At the r²SCAN level, the point defect Mn<sub>Zn</sub> in zinc silicate phase II (sublattice concentration 1/12) shows a substitutional energy of -0.5 eV.
According to GGA-PBEsol, the point defect W<sub>V</sub> (site 1 of 4) in CaV<sub>4</sub>O<sub>10</sub> (space group Pm) (sublattice concentration 1/8) has a substitutional energy of 1.1 eV.
According to r²SCAN+rVV10, the point defect Ir<sub>Pt</sub> (site 1 of 3) in Sr<sub>2</sub>HfPt<sub>4</sub>Ge<sub>3</sub> (space group C222) (sublattice concentration 1/12) (remark: doubtful: it includes the strain energy of another functional's geometry) has a substitutional energy of 0.3 eV.
At the PBEsol+D3(BJ) level, Pb substituting for In (site 2 of 3) in InTe (space group C2/m) (1 in 18) (remark: doubtful: it includes the strain energy of another functional's geometry) shows a substitutional energy of 0.7 eV.
At the BLYP level, the point defect Sb<sub>Ge</sub> (next to 2 Ge and 2 Si) in ordered Si<sub>0.5</sub>Ge<sub>0.5</sub> (space group R3) (sublattice concentration 1/16) (remark: doubtful: it includes the strain energy of another functional's geometry) shows a substitutional energy of 0.6 eV.
According to r²SCAN, Cd substituting for In (site 4 of 4) in In4Ga2N3As3 (space group P3m1) (1 in 16) has a substitutional energy of 0.3 eV.
According to HSE, the point defect Zr<sub>Ta</sub> (site 2 of 2) in Ta<sub>2</sub>WMoO<sub>11</sub> (space group R3m) (sublattice concentration 1/4) (remark: doubtful: it includes the strain energy of another functional's geometry) has a substitutional energy of 1.7 eV.
According to r²SCAN+D3(BJ), Si substituting for As (site 2 of 2) in In4P2AsSb (space group Cm) (1 in 4) (remark: doubtful) has a substitutional energy of 1.6 eV.
According to GGA-PBEsol, the point defect W<sub>Ti</sub> (next to 8 Ti and 4 Zn) in Ti<sub>4</sub>AuZn (space group P4/mmm) (sublattice concentration 1/16) has a substitutional energy of 1.0 eV.
According to r²SCAN, the point defect Si<sub>In</sub> in Ag<sub>2</sub>BiInS<sub>4</sub> (space group Pmn2<sub>1</sub>) (sublattice concentration 1/4) has a substitutional energy of 0.4 eV.
At the rVV10 level, the point defect Si<sub>C</sub> in ZnC (space group P-3m1) (sublattice concentration 1/18) shows a substitutional energy of 2.9 eV.
According to PET-MAD-S 1.6 (machine-learned potential), the point defect Rh<sub>Ir</sub> (13-fold site) in Ir<sub>3</sub>Si (space group I4/mcm) (sublattice concentration 1/24) has a substitutional energy of -0.2 eV.
At the HSE level, the point defect B<sub>C</sub> (next to 1 Mo and 3 Si) in WMoSi<sub>3</sub>C<sub>5</sub> (space group R3m) (sublattice concentration 1/20) (remark: doubtful: it includes the strain energy of another functional's geometry) shows a substitutional energy of 1.1 eV.
According to GGA-PBEsol, Te substituting for Se in Cu2CdSnS2Se2 (space group Fmm2) (1 in 8) has a substitutional energy of 0.5 eV.
At the SevenNet-0+D3(BJ) (machine-learned potential) level, the point defect Ti<sub>La</sub> in hexagonal lanthanum oxide (sublattice concentration 1/18) shows a substitutional energy of 1.4 eV.
According to mBEEF, the point defect Ca<sub>Mg</sub> (site 2 of 2) in ordered MgSn<sub>0.5</sub>Si<sub>0.5</sub>As<sub>2</sub> (space group I-4) (sublattice concentration 1/10) (remark: doubtful: it includes the strain energy of another functional's geometry) has a substitutional energy of -0.4 eV.